First-principles data

| Crystal | Symmetry | Theory | r2SCAN minimum phonon frequency ω_min over cell-doubling modes (< 0 if imaginary) [cm-1] | Maximum Γ-point phonon frequency ω_max (r²SCAN, no non-analytic term correction) [cm-1] | Lowest Γ-point optical phonon frequency (r2SCAN, negative if imaginary) [cm-1] | Phonon DOS centroid (r2SCAN) [cm-1] | E_ZPE (r2SCAN) [meV/atom] | Upper-to-lower edge frequency ratio of the lowest phonon band gap (r2SCAN, 1 if no gap) |
|---|---|---|---|---|---|---|---|---|
| Be24Mg6S5Se25 | Pm | r²SCAN+rVV10, harmonic | 9 | 625 | 19 | 306 | 57.0 | 1 |